A surface Si atom (bonded to 3 N, and to Br of the adsorbate; 0.3 Å below the adsorbate-free surface's top heavy atom) beside intact adsorbed HBr on bare (0001) face of beta-Si3N4 (adsorbate coverage of 0.67 per nm²) was studied in r2SCAN+rVV10 (remark: the surface is metastable, as it has a lower form; at best metastable, as a reacted form is lower), where its d_min(Si–N) equals 1.61 Å, its longest Si–N bond length equals 1.78 Å and its surface–adsorbate Si–Br bond length equals 2.49 Å.